InGaZnO4 (amorphous), 96 O atoms, defect-free, melt-quenched sample 3; r²SCAN (remark: not checked against measurements; a learned potential made the glass); mean initial-state ΔEB(O 1s) for the 4 sites with 2 Ga + 1 Zn coordination (zero at the mean of all O sites) -0.03 eV; mean initial-state ΔEB(O 1s) for the 3 sites with O–Ga coordination number 3 (zero at the mean of all O sites) 0.36 eV; mean initial-state ΔEB(O 1s) for the 4 sites with 1 Ga + 2 Zn coordination (zero at the mean of all O sites) -0.10 eV; mean initial-state ΔEB(O 1s) for the 10 sites with 2 In + 1 Ga coordination (zero at the mean of all O sites) -0.29 eV; mean initial-state O 1s BE shift from the all-site mean for the 8 sites with 2 In, 1 Ga and 1 Zn nearest neighbours 0.19 eV; mean initial-state ΔEB(O 1s) for the 3 sites with 2 In + 1 Zn coordination (zero at the mean of all O sites) -0.23 eV